Computed values

Q: What does r²SCAN give for interstitial I in Al (Fm-3m) (most stable site, I takes a site of Al and pushes that atom out, I next to 13 Al, host Al displaced off the lattice sites)?
A: The energy quantum of the softest of the three localised iodine vibrations with the host held fixed is 13 meV, the second-lowest of the three local vibrational mode energies of I (host atoms fixed) is 13 meV and the highest vibrational mode energy ħω of I (host atoms fixed) is 13 meV.